DFT results

| Formula | Symmetry | System | Functional | Result |
|---|---|---|---|---|
| cubic FeCr2Te4 | Fd-3m | - | DFT (r2SCAN) | theoretical density 6.087 g cm⁻³; mean distance to the closest neighbouring atom 2.655 Å; lattice parameter a 11.35 Å; ⟨d⟩ from the Te site to its 4 NNs 2.716 Å |
| tetragonal YInN2 | P4/mmm | in the unit cell of YScN2 | DFT (PBEsol) | mean distance to the closest neighbouring atom 2.337 Å; ⟨d⟩ from the In site to its 6 NNs 2.342 Å |